DFT results

With r2SCAN meta-GGA, we obtain for Ge-site Bi in monoclinic Ge1 Pd1 S3 (C2/m) (on 1 of 6 sublattice sites) a net spin magnetisation per cell of 1 Bohr magnetons and a largest on-site spin moment of 0.256 Bohr magnetons.

With DFT (PBEsol), we obtain for the (0001) surface of Mn2Ga2Sn (P-3m1) (5.0 Å film) a mean nearest-neighbor separation of 2.630 Å, a distance between the top and bottom atomic planes of the slab of 3.646 Å and a shortest interatomic distance d$_{min}$ of 2.601 Å.

With HSE06 hybrid DFT, we obtain for trigonal As2 Ga1 In5 P4 (P3m1) a calculated largest gap near E$_{F}$ of 0.961 eV and a calculated occupied-unoccupied gap of 0.961 eV.

With r2SCAN meta-GGA, we obtain for a neutral Sb antisite on the Pd site (site 2 of 3) in orthorhombic Pd4 Sb4 Sr3 (Pmmm) (33-atom simulation cell) a D(E) averaged from about 0.4 eV below to about 0.4 eV above E$_{F}$ of 0.352 states/eV per atom.

Calculations on the (100) surface of tetragonal In2 La1 Ni9 (P4/mbm) (12.3 Å slab) with r2SCAN meta-GGA yield a mean nearest-neighbor separation of 2.478 Å, a distance between the top and bottom atomic planes of the slab of 10.85 Å and a shortest interatomic distance d$_{min}$ of 2.339 Å.

With DFT (PBEsol), we obtain for orthorhombic Ag5 Au3 Hf2 (Amm2) (remark: doubtful: it relaxed to a cell whose proportions differ from the given one's by over 8%) a D(E) averaged from about 0.4 eV below to about 0.4 eV above E$_{F}$ of 0.483 states/eV per atom and an energy relative to the composition-weighted average of HfAu$_{4}$ and HfAg$_{4}$ in their I4/mmm forms of -1.337 meV atom⁻¹.

With WC, we obtain for Ge-site In in monoclinic As1 Cd1 Ge1 P1 (C2) (on 1 of 10 sublattice sites) (remark: doubtful: it includes the strain energy of another functional's geometry) a substitution energy E$_{sub}$ of 0.27 eV.

Calculations on S-site P in trigonal S1 Se1 Te2 W2 (P3m1) (on 1 of 4 sublattice sites) with LAK (remark: doubtful: it includes the strain energy of another functional's geometry) yield a substitution energy E$_{sub}$ of 1.38 eV.

With DFT (PBEsol), we obtain for the (0001) surface of hexagonal Gd2O3 (P-3m1) (11.7 Å film) an electron affinity χ of 2.86 eV. In experiments on Gd2O3 (Ia-3), the electron affinity is 2.5 eV.

Calculations on a neutral Ta vacancy (6-fold site) in tetragonal Ba2 O9 Ta5 (P4/mmm) (32-atom simulation cell) with HSE06 hybrid DFT yield a D(E) averaged from about 0.4 eV below to about 0.4 eV above E$_{F}$ of 0.096 states/eV per atom.

With r2SCAN meta-GGA, we obtain for Zr-site Nb (next to 6 P) in rhombohedral P3 S1 Zr4 (R-3m) (on 1 of 16 sublattice sites) (remark: doubtful: the cells may differ in a second way, such as a distortion that only some of them made, so their differences needn't come from the stated change) a D(E) averaged from about 0.4 eV below to about 0.4 eV above E$_{F}$ of 0.414 states/eV per atom.

With r2SCAN meta-GGA, we obtain for AuCuSn2 (R-3) a mean atomic volume of 20.8 Å3/atom.

With DFT (PBEsol), we obtain for CeRuSn (C2/m) a ΔH$_{f}$ of -0.61 eV/atom.

Calculations on orthorhombic indium antimonide (Cmcm) with TASK yield a D(E) averaged from about 0.4 eV below to about 0.4 eV above E$_{F}$ of 0.335 states/eV per atom.

With DFT-LDA, we obtain for an ultrathin sheet of monoclinic Co1 Pt1 Se4 (P2/m) (2L) a work function of 5.65 eV.

Calculations on Pb substituting for In (site 2 of 3) in In3GaAl2As6 (Cm) (1 in 9) with DFT-LDA yield a calculated occupied-unoccupied gap of 0.000 eV.

Calculations on Ta-site Lu in wolframite-type gallium tantalate (on 1 of 8 sublattice sites) with r2SCAN meta-GGA (remark: doubtful: two programs disagree under PBEsol) yield a net spin magnetisation per cell of 2 Bohr magnetons.

With rev-vdW-DF2, we obtain for Mo-site Zr in A15 Mo$_{3}$Sn (on 1 of 24 sublattice sites) a D(E) averaged from about 0.4 eV below to about 0.4 eV above E$_{F}$ of 0.553 states/eV per atom.

With r²SCAN-L, we obtain for a neutral Sn vacancy (12-fold site) in tetragonal Cu5 Sc1 Sn2 (P4/mmm) (32-atom simulation cell) a D(E) averaged from about 0.4 eV below to about 0.4 eV above E$_{F}$ of 0.370 states/eV per atom.

With SevenNet-0 (machine-learned potential), we obtain for rhombohedral Hf5 N8 Sc3 (R-3m) a bulk modulus B$_{0}$ of 242 GPa.

Calculations on the (010) surface of ScHf5C6 (C2/m) (14.7 Å film) with optB88-vdW (remark: doubtful: it includes the strain energy of another functional's geometry) yield a surface energy per unit area of 3.73 J/m2.

With HSE03, we obtain for Ru-site Mn in trigonal Ni1 O6 Ru1 Sr1 (P312) (25% Mn substitution) a net spin magnetisation per cell of 7 Bohr magnetons and a largest on-site spin moment of 2.152 Bohr magnetons.

Calculations on the (100) surface of tetragonal Ba1 Ir1 Rh1 Sn2 (I-4m2) (8.9 Å slab) with HSE06 hybrid DFT yield a calculated band gap of 0.00 eV.

Calculations on the (11-20) surface of Ti6Ta2Mo (P-3) (3.9 Å film) with r²SCAN+SOC yield a work function of 4.01 eV.

With r2SCAN meta-GGA, we obtain for tetragonal Co2 Ni1 W1 (P4/mmm) a cell parameter a of 3.622 Å and a c-axis lattice parameter of 3.469 Å.

Calculations on tetragonal Ge2 Sn1 Sr2 (P4/mbm) with r²SCAN+SOC yield a D(E) averaged from about 0.4 eV below to about 0.4 eV above E$_{F}$ of 0.421 states/eV per atom.

Calculations on Cd-site Au in tetragonal Ag1 Cd1 Cu1 Si1 Te4 (I-4) (on 1 of 5 sublattice sites) with r2SCAN meta-GGA yield a substitution energy E$_{sub}$ of 1.12 eV.

With HSE06+D3, we obtain for a sheet of SrBi2O4 (R-3m) (1 layer) a mean nearest-neighbor separation of 2.160 Å, a z$_{max}$ − z$_{min}$ of the atomic positions of 6.284 Å and a cell parameter a of 3.952 Å.

Calculations on the (100) surface of monoclinic Au3 Pd2 Sn2 (C2/m) (4.6 Å slab) with PET-OMat-S (machine-learned potential) yield a surface energy per unit area of 0.87 J/m2.

Calculations on a neutral Si vacancy (4-fold site) in Ta2RuNiSi2 (R3m) (24-atom cell, from the pure elements) with SevenNet-0+D3(BJ) (machine-learned potential) yield an E$_{form}$ of 3.39 eV.

With DFT (PBEsol), we obtain for a neutral He interstitial defect in orthorhombic Cu1 Ir2 Sc3 (Cmmm) (24-atom simulation cell) a D(E) averaged from about 0.4 eV below to about 0.4 eV above E$_{F}$ of 0.466 states/eV per atom.

With r2SCAN meta-GGA, we obtain for a neutral Ca vacancy in CaH2O2 (P-3m1) (45-atom cell) a net spin magnetisation per cell of 2 Bohr magnetons and a largest on-site spin moment of 0.110 Bohr magnetons.